DFT results

Compound & Functional & Remark & Result \\
\hline
the reaction HfCpCl3* + H* → HfCpCl2* + HCl* on Si-terminated HfSi(210) (axes b < c < a) & rev-vdW-DF2 & a reactant or product has no intact minimum & transition-state Hf–Cl bond length for the bond being broken 4.88 Å; length of the forming Cl-H bond in the transition state 1.44 Å; imaginary frequency of the transition state (magnitude, rigid slab) 70 1/cm; transition-state net Bader charge of the adsorbate -0.27 e; zero-point energy contribution to the forward activation barrier -0.07 eV \\
the reaction HfH(cyclo[CCHCHCHCH])CpCl* → HfH(cyclo[CCHCHCHCH])(Cp)* + Cl* on Hf/N-terminated HfN(100) & rev-vdW-DF2 & - & transition-state Hf–Cl bond length for the bond being broken 3.35 Å; imaginary frequency of the transition state (magnitude, rigid slab) 47 1/cm; transition-state net Bader charge of the adsorbate -1.42 e; zero-point energy contribution to the forward activation barrier -0.02 eV \\